Simulation summary

clean (001) face of TiSi2 in the C54 structure, S atom (bonded to Si and Ti of the surface) of reacted SO2 (split into 2 × O (on Si and Ti) and S (on Si and Ti)), surface coverage 0.64 nm⁻² by r2SCAN ΔSCF on r2SCAN+rVV10 geometries (remark: its lab check passed, but had no case like this; the thin slab distorts; the surface is metastable, as it has a lower form; other products may be lower) → core-level S 2p3/2 binding energy (from the Fermi level, calibrated to one measured line) 160.71 eV
rutile-structured TiO2 with 2 gallium substituted for titanium and 1 missing oxygen atom per 8 formula units, most stable configuration found, (101)-oriented film pseudomorphic on MoO2, P1 symmetry, axes of the ideal rutile cell by r2SCAN+rVV10 (remark: not checked against measurements; for one orientation of the dopants; the film keeps a shear from its dopants' order) → lattice constant a 4.610 Å, lattice constant b 4.849 Å, lattice constant c 2.941 Å
α-cristobalite SiO2(101) with 4.9 single silanols per nm², band of the O-H stretch of OH bonded to Hf (the higher in wavenumber of 2 such; one mode per cell) at the reacting site before the step O-HfCl(OH)2* + H2O → O-Hf(OH)3* + HCl (earlier: HfCl4 binds at O-H and loses Cl as HCl, then H2O replaces the grafted group's Cl with OH, releasing HCl (twice)), 1.6 nm² cell by DFT-PBEsol → mean length of the stretching bonds 0.969 Å
MoO2Br2(ads) → MoO2Br(ads) + Br(ads) on Si-terminated Mo5Si3(110) by rev-vdW-DF2 (remark: this method missed its lab check; the barrier may be too low, as DFT didn't follow the whole path; it probably has a faster way to split) → activation barrier from the adsorbed reactant 0.52 eV, energy of the transition state relative to the gas-phase reactant -2.43 eV
non-crystalline ZrO2 layer over a non-crystalline SiO2 underlayer, Si atom (bonded to 4 O at 1.61 to 1.64 Å; 3.5 Å from the defect's centre; 2.4 Å into the amorphous SiO2 from the interface) at interstitial H (charge +1; 2.0 Å into the amorphous SiO2 from the interface) in a stack by HSE06 ΔSCF (remark: atoms' shifts narrowly missed their lab check; one small model of the interface; the frozen core made Si's shifts 12% too large in test molecules) → core-level Si 2p binding-energy shift (relative to the mean line inside the amorphous SiO2 without the defect) 0.01 eV
hydroxylated (0001) surface of hexagonal La2O3 with 10.0 OH groups per nm², Cl atom (bonded to La of the surface; accepting 3 H bonds from O) of reacted Cl2 (split into 2 × Cl (on La)), surface coverage 0.83 nm⁻² by r2SCAN ΔSCF on r2SCAN+rVV10 geometries (remark: not checked against measurements; one of several forms of this termination; the surface is metastable, as it has a lower form; other products may be lower) → initial-state part of the Cl 2p3/2 shift (relative to Cl bonded to Cl in gaseous Cl2) -5.01 eV
VSi2 (P6222), Br trapped at a vacancy of V, Br next to 4 V and 8 Si, one Si atom moved from its own site to a site of V, including the vacancy's formation, Br taken from HBr with release of H2, removed V referred to the pure element by PBEsol on rescaled r2SCAN geometries (remark: not checked against measurements) → solution energy (without zero-point energy) 7.05 eV, solution energy (with zero-point energy from r2SCAN) 7.06 eV
clean TiN(100) surface, Cl atom (in Cl3Ti; bonded to Ti, and to Ti of the surface; one of 3 alike) of the adsorbed product of the step TiCl4 → TiCl3* + Cl*, surface coverage 0.86 nm⁻² by r2SCAN ΔSCF on r2SCAN+rVV10 geometries (remark: not checked against measurements; not fully relaxed in its magnetic state; the product may have lower forms) → core-level Cl 2p3/2 binding-energy shift (relative to Cl bonded to Ti in gaseous TiCl4, after adding the adsorbate-free surface's work function) -4.09 eV, initial-state part of the Cl 2p3/2 shift (relative to Cl bonded to Ti in gaseous TiCl4, after adding the adsorbate-free surface's work function) -1.70 eV, final-state (screening) part of the Cl 2p3/2 shift (relative to Cl bonded to Ti in gaseous TiCl4, after adding the adsorbate-free surface's work function) -2.39 eV
non-crystalline In-Zn oxide of metal composition In:Zn = 2:1, O atom (neighbours In at 2.07 Å (which has 5 O), In at 2.13 Å (6 O), In at 2.17 Å (5 O), In at 2.25 Å (5 O)), quenched structure 6, no defects, broadening of 1 eV, energy axis shifted so the ZnO peak matches experiment by LAK with a full core hole on r2SCAN geometries (remark: such values missed their lab check; a learned potential made the glass) → onset of the O K-edge absorption (where the cross-section reaches 0.25 Mb) 531.61 eV, centroid of the O K-edge absorption (over 528 to 548 eV) 538.62 eV, peak energy of the O K-edge absorption (1st of 3 peaks) 533.1 eV, peak energy of the O K-edge absorption (2nd of 3 peaks) 537.3 eV, peak energy of the O K-edge absorption (3rd of 3 peaks) 544.2 eV
the reaction H2O* → OH* + H* on Ir(111) precovered with 2.5 Me-amd per nm², 1.61 nm² cell, Me-amd: N,N'-dimethylacetamidinate by rev-vdW-DF2 (remark: not checked against measurements) → reaction energy (each species adsorbed separately) 0.25 eV
an O vacancy near the interface of amorphous SiO2 on β-Ga2O3(-201), 2.9 Å into the β-Ga2O3 from interface 1, total charge +1, reaction: H in the O vacancy → the vacancy + H on a nearby anion by hybrid DFT (HSE06) (remark: one path at one site in one model; not checked against measurements) → forward barrier 2.14 eV, reverse barrier 1.47 eV, reaction energy (final less initial state) 0.66 eV
otherwise Cl-terminated Si(001)-(2×1), reaction B(CH3)3(g) → B(CH3)2* + CH3* (dissociative adsorption) at the two atoms of one dimer (bare Si and bare Si), simulation box cross-sectional area: 2.36 nm2 by HSE06-D3(BJ)//r2SCAN+rVV10 (remark: not checked against measurements) → adsorption energy before reaction (negative if bound) -0.48 eV, reaction energy (from the separated reactants to the product) -2.32 eV
cubic CoSi2 (Fm-3m, #225), Sn on Si's site near Si on Co's site by DFT (r2SCAN) → relaxation volume (192-site supercell) 18.3 Å³, distance from the defect atom to the nearest Co atom 2.41 Å, Bader charge of the Sn defect atom 0.54 e
amorphous phase of Y2Si2O7, one Kr atom, min.-energy site, 1 cell, d(center–nearest atom) = 2 Å in pristine glass, min. contact d(Kr···O) = 2.89 Å by PBE0-D3(BJ) on r2SCAN+rVV10 geometries (remark: not checked against measurements; a learned potential made the glass; bonds of the glass change) → solution energy (from the free gas, negative if bound) 1.20 eV
InGaZnO4 (amorphous, low density, 4.75 g/cm³), O atom (bonded to 3 In and 1 Ga; to 3 In without the defect; 3.36 Å from the defect) at interstitial H (charge -1; as a hydroxyl; nearest metals Zn at 2.6 Å, Zn at 2.7 Å, In at 3.0 Å, Ga at 3.5 Å and In at 3.8 Å) by DFT (r2SCAN) (remark: not checked against measurements; a learned potential made the glass; the structure isn't a minimum in HSE06; metals trap two of the electrons, and in HSE06 such forms are almost never as stable as charge +1; includes a lasting rearrangement of the glass; without the cell's charged background, about 0.2 eV higher per unit of positive charge; with the core hole its sign may differ) → initial-state O 1s binding-energy shift (relative to its element's mean in the defect-free film) -0.25 eV, initial-state O 1s binding-energy shift (relative to the same atom without the defect) -0.08 eV
polar orthorhombic HfO2 (Pca2_1, #29), (H_i–Sc_Hf) defect complex, charge -1, spin 1/2, about C1 symmetry, nucleus: Hf with 7 O at 2.05 to 2.22 Å, 4.68 Å from the atom with the most spin by PBEsol on HSE06 geometries (remark: hardly checked against measurements for such a metal; this charge is never the stable one; the electron may be partly the host's own; the orbital term is left out, and may be large; the isotropic part lacks core polarization) → isotropic ¹⁷⁷Hf hyperfine coupling a 34.5 MHz, axial ¹⁷⁷Hf hyperfine coupling b (A∥ = a + 2b) 0.94 MHz
N occupying the oxygen site in amorphous 1:1:2 In-Ga-Zn oxide, avg. over sites by HSE06 (relaxed in HSE06) (remark: a learned potential made the glass; not checked against measurements, and a related check on crystals missed) → reaction energy of filling the O vacancy (negative if favourable) (from ½N2, charge +2 when empty and -1 when filled, Fermi level at the conduction band minimum) -0.26 eV
zinc-blende GeSi (F-43m), Na on Ge's site by DD-RSH-CAM (remark: not converged with the cell's size; unreliable, as a larger cell changes the relaxation energy greatly) → relaxation energy (electron capture at charge 0) 0.18 eV, mean phonon energy (electron capture at charge 0) 31 meV
oxidation of SiF3-H at the Si-H bond by aqueous H2O2 in the presence of HF, 3 extra explicit H2O, preassociated etchant at 1 mol/L, multistep oxidation by r2SCAN-D4/SMD//B3LYP-D4 (remark: this method missed its lab check) → Gibbs energy barrier at 25 °C (largest rise from the reactants or any minimum reached first) 33.2 kJ/mol, log10 of the Eyring rate per bond in s⁻¹ (25 °C, 1 mol/L of preassociated etchant) 7.0
monoclinic ZrO2, (H_i–Al_Zr) defect complex, charge -1, spin 1/2, about C1 symmetry, nucleus: Zr with 7 O at 2.05 to 2.30 Å, 5.79 Å from the atom with the most spin by PBEsol on HSE06 geometries (remark: not checked against measurements; this charge is never the stable one) → quadrupole coupling eQVzz/h of ⁹¹Zr -24.1 MHz
orthorhombic (Pca2_1) Hf0.5Zr0.5O2(111) ferroelectric capacitor with Ru(0001) electrodes at zero bias, 6 cation planes thick, ordered alloy, hcp Ru strained to fit the film, abrupt single-domain model, polarization counted from cubic fluorite, with Sn in place of all the outermost cations at its top interface, at the bottom electrode by RPBE on r2SCAN+rVV10 geometries (remark: the same calculation in r2SCAN+rVV10 missed its lab check; includes any change in the interface's bonding) → change in the electron barrier on polarization switching (pointing away from the electrode minus toward it) -0.24 eV
wurtzite GaN (P6_3mc, #186), point defect K_Ga, charge +1, spin 3/2, about Cs symmetry, nucleus: Ga with 4 N at 1.93 to 1.95 Å, 1.95 Å from the atom with the most spin, mean of 2 alike by DD-PBE0 on HSE06 geometries (remark: a state with opposed spins is lower; the ground state is unsure) → quadrupole coupling eQVzz/h of ⁶⁹Ga 16.9 MHz, net spin on the atom (in its Voronoi cell) -0.007 electrons
gaseous GeCl3(hfac)⁻, doublet, anion of: trichloro(hexafluoroacetylacetonato)germane by ωB97X-D3(BJ) → smallest Cl-Ge-O angle 85 degrees, largest Cl-Ge-O angle 176 degrees, O-Ge-O angle 91 degrees
H-terminated Ge(100)-(2×1) (one H per dimer atom), etch step (*Ge)2(*GeH)Ge• + CHF3(g) → (*Ge)2(*GeH)GeF + CHF2(g) (the dangling bond taking F from CHF3), simulation box with 1.28 nm² in-plane area by r2SCAN+rVV10 → length of the new Ge-F bond in the product 1.77 Å
F-decorated O vacancy near the interface of amorphous SiO2 on amorphous InGaZnO4 (interface model 2), 3.4 Å into the a-InGaZnO4 from interface 2 by hybrid DFT (HSE06) (remark: one site in one model; includes a wider rearrangement of the stack; a lower structure may be missing; not checked against measurements) → binding energy (positive if bound) relative to interstitial F 7.0 Å into the amorphous InGaZnO4 (Fermi level at the VBM of amorphous InGaZnO4) 2.56 eV
HO2⁻ attack on the Ti-N bond of Ti(OH)3-NH2 in water, with the O-O bond of HO2⁻ kept intact (cluster model of an oxidised Ti nitride surface), explicit solvation by 3 further H2O, 1 mol dm⁻³ etchant, mechanism in which the metal first coordinates the new ligand by r2SCAN-D4/SMD//B3LYP-D4 (remark: this method missed its lab check; includes the metal's uptake of water; the metal may hold too few waters) → Gibbs energy of the first transition state relative to the separated reactants (Ti-O forms and 2 H transfers, 25 °C) -27.5 kJ/mol, Gibbs energy of the second transition state relative to the separated reactants (Ti-N breaks, 25 °C) -46.5 kJ/mol
an O vacancy with added NH near the interface of amorphous HfO2 on amorphous SiO2, 0.3 Å into the amorphous HfO2 from interface 1 by hybrid DFT (HSE06) (remark: one site in one model; a metastable level; this method missed its lab check) → transition level above valence band of amorphous HfO2 (+2/+1) 1.24 eV
wurtzite AlN, (Zn_Al–Hf_Al) defect complex, charge -1, spin 1/2, about Cs symmetry, nucleus: N with 4 Al at 1.87 to 1.90 Å, 3.55 Å from the atom with the most spin by PBEsol on HSE06 geometries → isotropic ¹⁴N hyperfine coupling a 26.7 MHz, axial ¹⁴N hyperfine coupling b (A∥ = a + 2b) 1.16 MHz, quadrupole coupling eQVzz/h of ¹⁴N 0.05 MHz, net spin on the atom (in its Voronoi cell) 0.040 electrons
β-Si3N4(0001) with 6.0 OH and 6.0 NH per nm², after Br-for-OH exchange at 0.7 per nm², reaction OH(surface) + HBr(g) → Br(surface) + H2O(g), periodic surface cell, 1.50 nm² in area by HSE06//r2SCAN+rVV10 (remark: not checked against measurements; the starting surface has a lower form) → mean reaction energy (from zero up to this coverage) 0.41 eV
the aqueous cleavage of the B-N bond of B(NH2)2-NHB(NH2)2 (a cluster model of boron nitride) by HF with H3O⁺, 3 further explicit waters, etchant at 1 mol/L, its parts already together, associative path by PBE0-D3(BJ)/SMD//B3LYP-D4 (remark: this method missed its lab check) → Gibbs energy of the fourth intermediate relative to the separated reactants (adduct, 25 °C) -80.5 kJ/mol, Gibbs energy of the fifth transition state relative to the separated reactants (B-N breaks, 25 °C) -24.6 kJ/mol, Gibbs energy of the product complex relative to the separated reactants (25 °C) -137.5 kJ/mol
the reaction Al(CH3)3I* + ZrI3* → Al(CH3)2I* + Zr(CH3)I3* on Al-terminated D023-ZrAl3(110) by RPBE//rev-vdW-DF2 (remark: this method puts whole depositions too far uphill; an adsorbate has partly split) → reaction energy (each species adsorbed separately) -0.25 eV
BN (boron nitride) (F-43m, no. 216), B-site Zn, charge 0, spin 1/2, about C3v symmetry, nucleus: B with 4 N at 1.53 to 1.57 Å, 1.53 Å from the atom with the most spin, mean of 3 alike by r2SCAN on HSE06 geometries (remark: in a test radical the isotropic part was over 25% off the all-electron value) → isotropic ¹¹B hyperfine coupling a -15.1 MHz, axial ¹¹B hyperfine coupling b (A∥ = a + 2b) 1.11 MHz